{"compound": "NiPt5", "space_group": "Cmmm", "method": "r2SCAN", "magnetic moment [μB/atom]": 0.0}
{"compound": "Sr2HfSnO6", "space_group": "P21/c", "method": "r2SCAN", "energy above hull [meV/atom]": 0.0, "cohesive energy [eV/atom]": 6.10, "density [g/cm³]": 7.02, "formation energy with spin-orbit coupling [eV/atom]": -3.075}
{"compound": "Fe2TaGa", "space_group": "Fm-3m", "method": "r2SCAN", "permittivity at 633 nm (ε1)": 7.1, "permittivity at 633 nm (ε2)": 18}
{"compound": "PuIr6Si4", "space_group": "P-6m2", "method": "r2SCAN", "volume [Å³/atom]": 15}
{"compound": "cesium aluminum sulfate", "space_group": "P-3m1", "method": "r2SCAN", "electrons per atom (filled shells, O 2p)": 5.0, "band centre from the valence band top (filled shells, O 2p) [eV]": -3.10}
{"compound": "Sc5CrRu6", "space_group": "Immm", "method": "r2SCAN", "field gradient Vzz (Cr) [×10²¹ V/m²]": 1.12, "field gradient's asymmetry (Cr)": 0.21, "quadrupole coupling size (Cr) [MHz]": 4.05, "highest NQR line (Cr) [MHz]": 2.04}
{"compound": "Cs2RbTiF6", "space_group": "P-1", "method": "r²SCAN+U", "calculated least direct gap [eV]": 2.01}
{"compound": "Y8NiGa2", "space_group": "C2/m", "method": "r2SCAN", "elastic constant (C11) [GPa]": 76.4, "elastic constant (C12) [GPa]": 37.0, "elastic constant (C13) [GPa]": 39.0, "elastic constant (C22) [GPa]": 82.1, "elastic constant (C23) [GPa]": 44.8, "elastic constant (C33) [GPa]": 73.9}
{"compound": "VNi2Ir2", "space_group": "C2/m", "method": "r2SCAN", "mean Bader charge (V) [e]": 1.30, "mean Bader charge (Ni) [e]": 0.00, "mean Bader charge (Ir) [e]": -0.65}
{"compound": "C12H17NO3S", "space_group": "P-1", "method": "r²SCAN+rVV10", "mean Bader basin volume (C) [Å³]": 9.9, "mean Bader basin volume (H) [Å³]": 6.3, "mean Bader basin volume (O) [Å³]": 17.6, "mean Bader basin volume (N) [Å³]": 11.3, "mean Bader basin volume (S) [Å³]": 6.9}
{"compound": "lithium thioantimonate", "space_group": "I-42m", "method": "r2SCAN", "electron density of states mass [m_e]": 1.9, "effective density of conduction states at 300 K [per cm³]": 6.4e+19, "distance to the next conduction band [eV]": 1.03, "hole mass [m_e]": 1.8, "hole density of states mass [m_e]": 6.2, "effective density of valence states at 300 K [per cm³]": 3.9e+20}
{"compound": "CaRu2Ga3", "space_group": "Cmcm", "method": "r2SCAN", "colour CIELAB (L*)": 76, "colour CIELAB (a*)": 3, "colour CIELAB (b*)": 15, "colour CIELAB (C*)": 15}
{"compound": "YAu2GaAl", "space_group": "P4/nmm", "method": "r2SCAN", "bulk modulus [GPa]": 113}
{"compound": "LaZrPd2", "space_group": "P4/mmm", "method": "r2SCAN", "states at the Fermi level [per eV per atom]": 0.84}
{"compound": "RbPSe3", "space_group": "P3121", "method": "r²SCAN+rVV10", "elastic constant (C11) [GPa]": 30.9, "elastic constant (C12) [GPa]": 11.5, "elastic constant (C13) [GPa]": 5.9, "elastic constant (C33) [GPa]": 50.8, "elastic constant (C44) [GPa]": 3.6, "elastic constant (C14) [GPa]": 0.1}
{"compound": "BaAg2GaGe", "space_group": "P4/nmm", "method": "r2SCAN", "electrons per atom (filled shells, Ba 5p)": 6.0, "band centre from the Fermi level (filled shells, Ba 5p) [eV]": -13.35, "electrons per atom (filled shells, Ag 4d)": 9.8, "band centre from the Fermi level (filled shells, Ag 4d) [eV]": -5.00, "electrons per atom (filled shells, Ga 4s)": 1.5, "band centre from the Fermi level (filled shells, Ga 4s) [eV]": -5.90}